First-principles data

an O vacancy in amorphous In-Ga-Zn oxide (In:Ga:Zn = 3:1:1) (mean over samples, Fermi level at the conduction band minimum, against ½O2) was studied in HSE (remark: a learned potential made the glass; not checked against measurements), where its sum of the lowest formation energy and the long-range migration barrier, charge +2 equals 3.01 eV. polar orthorhombic (Pca21) ZrO2 with Y on 12.5% of the cation sites and Ta on 12.5% of the cation sites (stress-free, one quasi-random Zr24Y4Ta4O64 cell) was studied in r2SCAN+rVV10, where its average QTAIM atomic charge of Y equals 2.25 e, its average QTAIM atomic charge of Zr equals 2.69 e, its average QTAIM atomic charge of Ta equals 3.03 e and its average QTAIM atomic charge of O equals -1.34 e.